Simulation summary

| Formula | Symmetry | Method | Long-wavelength refractive index (mean over directions) | Birefringence (extraordinary less ordinary index) | experimental value |
|---|---|---|---|---|---|
| InPO$_{4}$ | #141 | DFT (PBEsol) | 1.879 | 0.077 | InPO4 (orthorhombic, Cmcm): refractive index 1.618 (middle principal value) |
| LaSeF | R-3m | DFT (PBEsol) | 2.329 | 0.053 | - |